[r²SCAN] La3Ni2IrAl3 (P-62m): formation energy per atom = -0.62 eV atom⁻¹
[r²SCAN+rVV10] Li2OsO5 (C2): total magnetic moment per atom = 0.00 μ_B/atom
[PET-MAD, by classical dynamics] Ba2Cu7Se6 (Amm2), element: Cu, temperature: 600, vacancies: 0: base-10 logarithm of the tracer self-diffusion coefficient of copper (or an upper bound on it) in the perfect lattice at 600 K, from molecular dynamics with a universal machine-learning potential = -5.50 cm²/s, Arrhenius activation energy of Cu diffusivity in the defect-free lattice from MD with a universal interatomic potential = 0.23 eV
[r²SCAN] SrNiSi (Pnma), (100) surface, non-spin-polarized: work function = 3.07 eV
[BEEF-vdW] NbCoGa5 (P4/mmm): total magnetic moment per atom = 0.00 μ_B/atom
[r²SCAN] LaCuAs2 (I4/mmm): theoretical VBM–CBM gap = 0.00 eV
[our DFT code (PBE)] Au Σ5(310) GB with B: excess energy per unit grain boundary area = 0.033 J m-2, ideal work of separation = 1.55 J m-2, segregation energy of the most weakly bound solute = -0.638 eV, grain boundary excess length = 0.620 angstrom
[r²SCAN+U, scaled to measurement] kotoite-type magnesium orthoborate: photoluminescence (PL) emission energy of divalent manganese from r2SCAN with a Hubbard U correction = 1.82 eV
[r²SCAN] zinc sulphate (Cmcm): theoretical density = 4.03 g/cm3, energy relative to competing phases = -52 meV per atom, cohesive energy (E_coh) = 4.20 eV atom⁻¹ [measured: ZnSO4 (Pnma): density = 3.8 g/cm³, cohesive energy = 2389 kJ/mol (standard enthalpy of atomisation at 298 K)]
[GGA-PBE] AcPt (Cmcm), (130) surface: surface energy σ = 0.88 J m-2
[GGA-PBE] CuSb2Se4 (P3m1): theoretical density = 5.57 g/cm3, energy relative to competing phases = 36 meV per atom, cohesive energy (E_coh) = 2.96 eV atom⁻¹, total density of states (TDOS) at EF = 0.64 per eV per atom
[HSE] PbHfSi2O8 (Pmma): theoretical Eg^dir = 3.04 eV
[r²SCAN+rVV10] half-Heusler TiIrAs (F-43m), (111) surface: IE (semilocal DFT) = 4.70 eV, CBM depth below vacuum (semi-local functional) = 3.52 eV
[r²SCAN+rVV10] Tl3SbS4 (I-43m): theoretical density = 6.36 g/cm3, energy relative to competing phases = 27 meV per atom, cohesive energy (E_coh) = 3.13 eV atom⁻¹ [measured: Tl3SbS4 (P1): density = 6.45 g/cm³ (X-ray density, X-ray diffraction)]
[VASP (PBE, half hole)] F–Si(O)–O–Si–OCH3 dimers at +1% strain: right-atom Si 2p core level shift = 1.59 eV
[r²SCAN] glaserite-type K3ScV2O8: formation energy per atom = -2.79 eV atom⁻¹
[GGA-PBE] HgInAs2 (I-42d), (101) surface: work function = 4.64 eV
[r²SCAN+rVV10] La3SnN (Pm-3m), (211) surface: surface energy σ = 1.11 J m-2
[GGA-PBE] La3Y (Pm-3m), (111) surface: surface energy σ = 0.78 J m-2
[our DFT code (r²SCAN)] CuGaO2–CuScO2 alloy (25% CuScO2) doped with Na to 10^20.45 cm⁻³ and grown at 1100 °C at anion share 1 and copper share 1: common logarithm of the number of holes per cubic centimeter = 20.22, common logarithm of the compensating charge per cubic centimetre = 16.68, log₁₀ solid solubility (cm⁻³) = 20.38, dopant supersaturation = 0.0228 eV
[our DFT code (r²SCAN)] 3C-SiC grown at T = 2200 °C with anion share 1 and doped with B to a concentration of 10^16.5 cm^-3: common logarithm of the number of holes per cubic centimeter = 16.44, thermal ionisation energy of the acceptor = 0.112 eV, dopant supersaturation = -1.70 eV
[HSE (33% exact exchange) defect energies in mass action] GaP with 25% GaAs, doped with 10^18.9 cm⁻³ Be, grown at 800 °C with anion share 0.4 and 10^−1 bar of hydrogen, annealed at 475 °C: common logarithm of the number of holes per cubic centimeter = 18.89, log₁₀ solid solubility (cm⁻³) = 19.21, dopant supersaturation = -0.103 eV
[GGA-PBEsol] layer of germanium on Ga3InAs4 strained by −1% (cation layer first): barrier strain magnitude = 0.601 %
[HSE] Nb2O3Br4 (C2): theoretical Eg^dir = 2.89 eV